* second TS in the aqueous Ga-N bond-breaking reaction between H3PO4 and the Ga(OH)2(H2O)-NH2 cluster model of GaN, 3 further explicit waters, etchant at 1 mol/L, a path on which the metal first binds the new group; at this point: Ga-N breaks: ωB97M-V/SMD//B3LYP-D4 Ga(central)–N(leaving) Wiberg index 0.11, IAO charge on the central Ga atom 1.35 e, IAO atomic charge on the departing N atom -0.84 e
* TS1 structure for attack of HCl on Ga(OH)2(H2O)-NH2 (a molecular model of GaN) leading to Ga–N cleavage in water, 3 further explicit waters, etchant at 1 mol/L, its parts already together, a path on which the metal first binds the new group; at this point: Ga-Cl forms: ωB97M-V/SMD//B3LYP-D4 Ga(central)–N(leaving) Wiberg index 0.46, IAO charge on the central Ga atom 1.30 e, IAO atomic charge on the departing N atom -0.78 e, WBI of the forming Ga–Cl bond 0.26
* second TS in the aqueous Ga-N bond-breaking reaction between HBr and the Ga(OH)2(H2O)-NH2 cluster model of GaN, 3 further explicit waters, etchant at 1 mol/L, its parts already together, a path on which the metal first binds the new group; at this point: Ga-N breaks: ωB97M-V/SMD//B3LYP-D4 Ga(central)–N(leaving) Wiberg index 0.10, IAO charge on the central Ga atom 1.14 e, IAO atomic charge on the departing N atom -0.84 e